Relaxed structures from a DFT study of Pb on Cd's site in Mg3CdTe4 (P-43m)

They can include metastable forms and reference structures, such as a clean host or a free molecule. Learned potentials proposed many of the starting structures, and made any amorphous part.

A periodic cell (Cd5Mg18PbTe24), relaxed in HSE06:
48
Lattice="6.4584 -6.4584 6.4584 6.4584 -6.4584 -6.4584 6.4584 12.9167 0" pbc="T T T"
Te 11.306 -1.593 -4.801
Te 8.069 1.594 -4.797
Te 8.231 -4.677 -4.68
Te 11.147 4.684 -4.689
Mg 9.729 -6.452 -3.18
Mg 6.458 -3.182 -3.179
Mg 12.912 -3.225 -3.222
Mg 9.689 0 -3.2
Mg 6.455 3.224 -3.223
Mg 12.915 3.186 -3.182
Mg 9.646 6.453 -3.186
Te 8.067 -8.067 -1.639
Te 4.846 -4.848 -1.64
Te 11.316 -4.822 -1.596
Te 8.09 -1.605 -1.587
Te 14.567 -1.648 -1.64
Te 4.803 1.646 -1.64
Te 11.287 1.606 -1.588
Te 8.06 4.819 -1.604
Cd 6.456 -6.457 0.013
Cd 12.941 -6.486 -0.004
Mg 3.269 -3.253 -0.01
Mg 16.098 -3.283 0.009
Mg 9.686 -3.235 0.006
Cd 12.92 -0.052 -0.001
Cd 6.454 0.053 -0.003
Mg 9.686 3.234 0.003
Mg 3.274 3.283 0.01
Mg 16.1 3.255 -0.008
Cd 6.436 6.482 -0.013
Te 11.303 -8.117 1.602
Te 8.09 -4.825 1.637
Te 4.815 -1.589 1.6
Te 11.279 -1.648 1.644
Te 14.555 1.592 1.603
Te 8.09 1.652 1.644
Te 11.277 4.828 1.635
Te 8.065 8.118 1.597
Mg 9.73 -6.459 3.179
Mg 6.46 -3.175 3.172
Mg 9.682 -0.001 3.214
Mg 12.903 3.177 3.173
Mg 9.634 6.459 3.176
Te 4.69 -4.686 4.665
Te 14.671 4.69 4.668
Te 8.105 -1.642 4.81
Te 11.263 1.638 4.81
Pb 6.457 -6.452 6.453

A periodic cell (Cd5Mg18PbTe24, charge -1, net moment 1 μB), relaxed in HSE06:
48
Lattice="6.4584 -6.4584 6.4584 6.4584 -6.4584 -6.4584 6.4584 12.9167 0" pbc="T T T"
Te 7.956 -4.957 -4.947
Te 11.231 -1.666 -4.794
Te 11.093 4.634 -4.448
Mg 9.614 -6.383 -3.294
Mg 6.545 -3.289 -3.292
Mg 12.908 -3.235 -3.225
Mg 9.67 0.021 -3.232
Mg 6.504 3.234 -3.236
Mg 12.97 3.16 -3.113
Mg 9.634 6.523 -3.11
Te 11.104 -10.975 -1.845
Te 1.93 -1.791 -1.821
Te 11.266 -4.831 -1.651
Te 8.107 -8.052 -1.611
Te 4.876 -4.795 -1.61
Te 14.558 -1.651 -1.643
Te 8.093 -1.634 -1.646
Te 11.286 1.568 -1.567
Te 4.833 1.701 -1.637
Te 8.047 4.837 -1.565
Cd 12.936 -6.466 -0.052
Cd 6.458 0.03 -0.053
Mg 9.685 -3.231 -0.015
Mg 16.215 -3.167 0.015
Cd 12.934 -0.065 0.028
Mg 9.705 3.24 0.001
Cd 6.384 6.439 0.041
Cd 12.914 6.457 -0.008
Mg 9.661 -9.627 0.06
Mg 3.291 -3.251 0.064
Mg 3.151 3.154 0.078
Te 11.362 -8.085 1.617
Te 8.1 -4.818 1.633
Te 14.548 -4.827 1.591
Te 4.84 -1.547 1.617
Te 8.096 1.64 1.628
Te 14.535 1.613 1.632
Te 11.292 4.834 1.636
Te 8.062 8.071 1.619
Te 11.276 -1.666 1.651
Mg 9.793 -6.41 3.175
Mg 6.506 -3.127 3.171
Mg 9.709 0.017 3.22
Mg 9.706 6.468 3.248
Mg 12.927 3.261 3.262
Te 8.153 -1.628 4.818
Te 11.289 1.636 4.829
Pb 12.315 5.876 5.907

A periodic cell (Cd5Mg18PbTe24, charge -2), relaxed in HSE06 with forces of up to 0.11 eV/Å left:
48
Lattice="6.4584 -6.4584 6.4584 6.4584 -6.4584 -6.4584 6.4584 12.9167 0" pbc="T T T"
Te 8.024 -4.892 -4.878
Te 11.229 -1.659 -4.824
Te 11.061 4.598 -4.414
Mg 9.63 -6.396 -3.28
Mg 6.553 -3.249 -3.281
Mg 9.655 0.056 -3.298
Mg 12.833 -3.271 -3.244
Mg 12.998 3.13 -3.158
Mg 9.616 6.554 -3.155
Te 11.015 -10.944 -1.846
Te 1.972 -1.849 -1.833
Te 4.853 1.707 -1.662
Te 8.132 -8.085 -1.625
Te 11.269 -4.874 -1.613
Te 4.864 -4.762 -1.631
Te 14.382 -1.664 -1.634
Te 8.102 -1.592 -1.648
Te 11.29 1.551 -1.612
Te 8.034 4.832 -1.623
Mg 16.479 -2.91 -0.3
Cd 6.473 -6.447 -0.086
Mg 9.671 3.206 -0.098
Cd 13.006 -6.416 0.025
Mg 9.673 -3.236 -0.035
Cd 6.447 0.037 -0.043
Cd 12.943 0.03 0.106
Mg 3.163 3.158 0.061
Mg 16.075 3.263 0.129
Cd 6.485 6.441 0.103
Mg 9.712 9.614 0.106
Te 14.678 -4.714 1.49
Te 11.267 4.81 1.474
Te 11.362 -8.065 1.618
Te 8.086 -4.828 1.626
Te 11.265 -1.686 1.626
Te 4.835 -1.566 1.612
Te 8.092 1.649 1.626
Te 8.179 7.96 1.739
Te 14.42 1.733 1.768
Mg 12.998 -3.254 3.147
Mg 9.778 -6.423 3.192
Mg 6.461 -3.167 3.189
Mg 9.661 -0.056 3.197
Mg 12.624 3.499 3.519
Mg 9.917 6.18 3.48
Te 8.104 -1.656 4.826
Te 11.275 1.456 4.828
Pb 12.34 5.897 5.923

A periodic cell (Cd5Mg18PbTe24, charge +2), relaxed in DD-RSH-CAM:
48
Lattice="6.4584 -6.4584 6.4584 6.4584 -6.4584 -6.4584 6.4584 12.9167 0" pbc="T T T"
Te 8.117 -4.801 -4.805
Te 11.272 -1.656 -4.813
Te 8.099 1.658 -4.812
Te 11.251 4.804 -4.805
Mg 9.687 0.002 -3.25
Mg 9.754 -6.516 -3.177
Mg 6.4 -3.161 -3.18
Mg 12.968 3.165 -3.181
Mg 9.616 6.522 -3.178
Te 1.661 -1.661 -1.655
Te 8.117 -1.649 -1.658
Te 11.257 1.649 -1.655
Te 17.71 1.66 -1.652
Te 4.816 -4.815 -1.641
Te 11.263 -4.801 -1.646
Te 14.519 -1.625 -1.625
Te 4.852 1.623 -1.622
Te 8.11 4.801 -1.65
Te 14.556 4.816 -1.643
Mg 16.078 -3.286 -0.082
Mg 3.293 3.285 -0.081
Cd 6.458 -6.459 0.002
Cd 12.914 -6.409 -0.005
Mg 9.697 -3.211 0.005
Pb 0 -0.002 0
Cd 6.511 -0.009 -0.001
Cd 12.864 0.005 -0.001
Mg 9.674 3.213 0.004
Cd 6.462 6.407 -0.006
Mg 9.634 -9.629 0.08
Mg 9.737 9.631 0.079
Te 11.275 -8.068 1.642
Te 8.09 -4.821 1.619
Te 4.838 -1.643 1.639
Te 11.268 -1.631 1.648
Te 8.102 1.633 1.647
Te 14.53 1.647 1.639
Te 11.279 4.824 1.618
Te 8.095 8.072 1.643
Mg 9.736 -6.366 3.19
Mg 6.542 -3.176 3.19
Mg 12.906 -3.218 3.22
Mg 9.685 0.001 3.229
Mg 6.462 3.218 3.218
Mg 12.824 3.178 3.189
Mg 9.633 6.369 3.19
Te 8.083 -1.615 4.841
Te 11.289 1.613 4.843

A periodic cell (Cd5Mg18PbTe24, charge +1, net moment 1 μB), relaxed in DD-RSH-CAM:
48
Lattice="6.4584 -6.4584 6.4584 6.4584 -6.4584 -6.4584 6.4584 12.9167 0" pbc="T T T"
Te 11.286 -1.628 -4.806
Te 8.084 1.63 -4.805
Te 8.18 -4.735 -4.739
Te 11.189 4.738 -4.739
Mg 9.741 -6.483 -3.183
Mg 6.43 -3.175 -3.183
Mg 9.686 0.001 -3.229
Mg 12.938 3.177 -3.185
Mg 9.629 6.488 -3.183
Te 8.085 -8.086 -1.648
Te 4.829 -4.831 -1.645
Te 11.285 -4.808 -1.625
Te 8.107 -1.631 -1.628
Te 14.544 -1.637 -1.634
Te 4.829 1.636 -1.631
Te 11.266 1.631 -1.626
Te 8.088 4.807 -1.628
Cd 12.925 -6.447 -0.006
Mg 3.277 -3.272 0.036
Mg 16.089 -3.28 -0.035
Mg 9.69 -3.223 0.007
Cd 6.486 0.018 -0.001
Cd 12.888 -0.021 -0.001
Mg 9.681 3.224 0.006
Mg 3.282 3.281 -0.035
Mg 16.094 3.273 0.037
Cd 6.451 6.443 -0.007
Cd 12.916 6.457 0.006
Te 11.286 -8.095 1.625
Te 8.092 -4.822 1.631
Te 4.826 -1.62 1.623
Te 11.27 -1.642 1.649
Te 8.1 1.643 1.649
Te 14.543 1.623 1.623
Te 11.277 4.825 1.631
Te 8.084 8.098 1.624
Mg 9.735 -6.412 3.187
Mg 6.5 -3.179 3.185
Mg 12.91 -3.225 3.227
Mg 9.686 0.002 3.225
Mg 6.459 3.226 3.227
Mg 12.868 3.181 3.185
Mg 9.635 6.416 3.187
Te 4.731 -4.731 4.731
Te 14.641 4.731 4.728
Te 8.097 -1.631 4.824
Te 11.276 1.63 4.827
Pb 6.457 -6.458 6.452

A periodic cell (Cd5Mg18PbTe24), relaxed in DD-RSH-CAM with forces of up to 0.10 eV/Å left:
48
Lattice="6.4584 -6.4584 6.4584 6.4584 -6.4584 -6.4584 6.4584 12.9167 0" pbc="T T T"
Te 11.302 -1.597 -4.798
Te 8.073 1.599 -4.794
Te 8.229 -4.679 -4.682
Te 11.148 4.686 -4.691
Mg 9.728 -6.451 -3.182
Mg 6.459 -3.184 -3.18
Mg 12.912 -3.225 -3.222
Mg 9.689 0 -3.201
Mg 6.455 3.224 -3.224
Mg 12.914 3.188 -3.184
Mg 9.647 6.452 -3.187
Te 8.072 -8.072 -1.643
Te 11.313 -4.818 -1.6
Te 14.57 -1.652 -1.644
Te 8.094 -1.609 -1.591
Te 11.283 1.611 -1.592
Te 4.8 1.65 -1.643
Te 8.063 4.815 -1.608
Te 11.299 8.073 -1.644
Cd 6.456 -6.458 0.013
Cd 12.942 -6.486 -0.004
Mg 3.267 -3.251 -0.011
Mg 16.1 -3.281 0.01
Mg 9.686 -3.235 0.006
Cd 12.92 -0.052 -0.001
Cd 6.455 0.052 -0.003
Mg 9.686 3.234 0.004
Mg 3.272 3.281 0.011
Mg 16.102 3.254 -0.008
Cd 6.436 6.482 -0.013
Te 11.299 -8.12 1.606
Te 8.094 -4.821 1.641
Te 11.276 -1.652 1.648
Te 4.811 -1.593 1.604
Te 14.559 1.597 1.607
Te 8.094 1.656 1.647
Te 11.273 4.824 1.639
Te 8.069 8.121 1.601
Mg 9.729 -6.459 3.18
Mg 6.459 -3.178 3.174
Mg 9.682 0 3.214
Mg 12.904 3.179 3.175
Mg 9.635 6.459 3.177
Te 4.691 -4.689 4.667
Te 14.67 4.692 4.67
Te 8.109 -1.647 4.806
Te 11.259 1.642 4.806
Pb 6.458 -6.453 6.454

A periodic cell (Cd5Mg18PbTe24, charge -1, net moment 1 μB), relaxed in DD-RSH-CAM:
48
Lattice="6.4584 -6.4584 6.4584 6.4584 -6.4584 -6.4584 6.4584 12.9167 0" pbc="T T T"
Te 7.959 -4.952 -4.941
Te 11.224 -1.669 -4.789
Te 11.09 4.63 -4.442
Mg 9.614 -6.383 -3.295
Mg 6.543 -3.291 -3.292
Mg 12.908 -3.235 -3.226
Mg 9.67 0.022 -3.23
Mg 6.504 3.234 -3.236
Mg 12.972 3.161 -3.112
Mg 9.634 6.524 -3.111
Te 11.099 -10.973 -1.848
Te 1.935 -1.793 -1.825
Te 11.261 -4.828 -1.657
Te 8.096 -1.641 -1.651
Te 8.112 -8.053 -1.614
Te 4.871 -4.793 -1.613
Te 14.563 -1.654 -1.649
Te 11.283 1.574 -1.571
Te 4.828 1.704 -1.643
Te 8.053 4.834 -1.571
Cd 12.936 -6.465 -0.053
Cd 6.458 0.031 -0.054
Mg 9.685 -3.232 -0.015
Mg 16.215 -3.166 0.016
Cd 12.934 -0.066 0.027
Mg 9.706 3.241 0.002
Cd 6.384 6.438 0.04
Cd 12.914 6.456 -0.007
Mg 9.661 -9.627 0.061
Mg 3.291 -3.251 0.064
Mg 3.15 3.153 0.078
Te 11.359 -8.09 1.62
Te 8.103 -4.813 1.639
Te 14.554 -4.824 1.596
Te 4.837 -1.552 1.62
Te 8.102 1.643 1.633
Te 14.538 1.617 1.635
Te 11.289 4.83 1.642
Te 8.064 8.076 1.622
Te 11.269 -1.669 1.656
Mg 9.793 -6.411 3.174
Mg 6.504 -3.128 3.172
Mg 9.709 0.017 3.223
Mg 9.706 6.469 3.247
Mg 12.929 3.262 3.262
Te 8.156 -1.634 4.814
Te 11.286 1.643 4.825
Pb 12.316 5.876 5.908

A periodic cell (Cd5Mg18PbTe24, charge -2), relaxed in DD-RSH-CAM:
48
Lattice="6.4584 -6.4584 6.4584 6.4584 -6.4584 -6.4584 6.4584 12.9167 0" pbc="T T T"
Te 8.031 -4.885 -4.871
Te 11.226 -1.664 -4.822
Te 11.063 4.6 -4.417
Mg 9.631 -6.399 -3.279
Mg 6.55 -3.25 -3.281
Mg 9.657 0.055 -3.297
Mg 12.833 -3.271 -3.245
Mg 12.997 3.134 -3.16
Mg 9.619 6.552 -3.157
Te 11.016 -10.948 -1.845
Te 1.969 -1.846 -1.831
Te 8.106 -1.596 -1.652
Te 4.85 1.71 -1.666
Te 8.135 -8.089 -1.627
Te 11.265 -4.869 -1.618
Te 4.859 -4.76 -1.633
Te 14.388 -1.67 -1.639
Te 11.286 1.555 -1.615
Te 8.036 4.828 -1.626
Mg 16.477 -2.912 -0.296
Cd 6.472 -6.448 -0.083
Mg 9.671 3.206 -0.096
Cd 13.005 -6.418 0.022
Mg 9.673 -3.236 -0.035
Cd 6.447 0.036 -0.043
Cd 12.943 0.028 0.104
Mg 3.164 3.158 0.058
Mg 16.079 3.262 0.126
Cd 6.482 6.442 0.101
Mg 9.711 9.617 0.103
Te 14.676 -4.714 1.498
Te 11.262 4.805 1.48
Te 11.358 -8.067 1.622
Te 8.09 -4.823 1.631
Te 11.262 -1.689 1.628
Te 4.833 -1.571 1.616
Te 8.095 1.652 1.629
Te 8.179 7.969 1.738
Te 14.43 1.733 1.767
Mg 12.996 -3.253 3.148
Mg 9.775 -6.425 3.195
Mg 6.459 -3.17 3.191
Mg 9.661 -0.056 3.196
Mg 12.629 3.497 3.517
Mg 9.914 6.184 3.477
Te 8.107 -1.661 4.82
Te 11.27 1.461 4.821
Pb 12.348 5.905 5.933
